DFT results

B3LYP-D4/C-PCM with 12 explicit outer waters predicts that aqueous [Pt(NH3)4]²⁺ (square planar, singlet) has a mean bond length from Pt to ammonia of 2.071 Å, a number of hydrogen bonds donated to the outer waters of 8 and a number of hydrogen bonds accepted from the outer waters of 0.00.